Computed values

HSE06 predicts that a scandium–vacancy defect pair (Sc_Hf–v_O) in m-HfO2 (ground-state structure at each charge state q) (remark: not checked against measurements) has a lowest principal value of the elastic dipole (positive if it expands the crystal) (charge +1, Fermi level at the valence band top) of -5.1 eV, a middle principal value of the elastic dipole (positive if it expands the crystal) (charge +1, Fermi level at the valence band top) of -0.2 eV and a highest principal value of the elastic dipole (positive if it expands the crystal) (charge +1, Fermi level at the valence band top) of 2.3 eV.
transition-state theory with Eckart tunneling on PW6B95-D3(BJ)//ωB97X-D3(BJ) gives the protolytic elimination of HF from NbHF4 + H2 to form NbH2F3 in the gas phase (remark: the same calculation in ωB97M-V missed its lab check on rates) a log10 of the rate constant in cm³ molecule⁻¹ s⁻¹ (100 °C, high-pressure limit) of -33.2, a log10 of the rate constant in cm³ molecule⁻¹ s⁻¹ (200 °C, high-pressure limit) of -28.7, a log10 of the rate constant in cm³ molecule⁻¹ s⁻¹ (300 °C, high-pressure limit) of -25.7 and a log10 of the rate constant in cm³ molecule⁻¹ s⁻¹ (400 °C, high-pressure limit) of -23.6.
RPBE on r2SCAN geometries predicts that Hf migration by the vacancy mechanism in RuAl [Pm-3m] (starting from Hf on Ru's site and a vacancy of Ru, whose lowest pair has Hf moved to Al's site) (remark: not checked against measurements; an upper bound; activation energies built on it missed their lab check) has a migration barrier (in all three dimensions) of 2.45 eV and a top of the highest hop in which the guest moves (above the lowest guest-vacancy pair) of 1.68 eV.
r²SCAN gives a Zn atom (bonded to 4 O; to 3 O without the defect; 2.56 Å from the defect) at interstitial H (charge +1; as a hydroxyl; nearest metals Zn at 2.6 Å, In at 2.6 Å, Ga at 2.6 Å, In at 2.7 Å and Zn at 2.8 Å) in a-InGaZnO4 (remark: not checked against measurements; a learned potential made the glass; includes a lasting rearrangement of the glass; without the cell's charged background, about 0.2 eV higher per unit of positive charge; with the core hole its sign may differ) an initial-state Zn 1s binding-energy shift (relative to its element's mean in the defect-free film) of 0.20 eV and an initial-state Zn 1s binding-energy shift (relative to the same atom without the defect) of -0.71 eV.
ωB97M-V/SMD//B3LYP-D4 predicts that the third transition state for Si–N bond cleavage by aqueous H3PO4 in the silicon nitride cluster model SiF3-N(SiH3)2 (2 further explicit waters, etchant at 1 mol/L, associative path; at this point: 2 H transfers) has a Si-N Wiberg bond order (bond to the leaving group) of 0.62, an intrinsic atomic orbital charge on the central Si of 1.97 e and an intrinsic atomic orbital charge on the leaving N of -1.26 e.
HSE06 predicts that S migration by the interstitial mechanism in rhombohedral LaAlO3 [R-3c] (path: the lowest for long-range travel along one line, charge +2) (remark: an unconfirmed saddle; not checked against measurements) has a migration barrier of 1.92 eV.
B3LYP-D4/C-PCM with no outer waters gives aqueous [Zn(C6H5N3)2(H2O)4]²⁺ (octahedral, singlet, ligand bound by 2 ring N, protonated at ring N ×2; ligand, in any protonation state: benzotriazole) a bond length from Zn to the ligand's ring N of 2.120 Å and a bond length from Zn to water of 2.164 Å.
r2SCAN+rVV10 predicts that the reaction La-O-H* + ZnEt2 → La-O-ZnEt* + C2H6 (next cycle's ligand exchange; following O-H* + LaCp3 → O-La(C5H5)2* + CpH and then O-La(C5H5)2* + H2O → O-La(C5H5)(OH)* + CpH and then O-La(C5H5)(OH)* + H2O → O-La(OH)2* + CpH; the grafted La is bonded to two O and two OH of the surface) on α-cristobalite SiO2(101) with 4.9 single silanols per nm² (1.63 nm² cell) (remark: not checked against measurements; includes a rearrangement of the surface; other bonds change too; the starting surface has a lower form) has an adsorption energy before reaction (negative if bound) of -1.38 eV.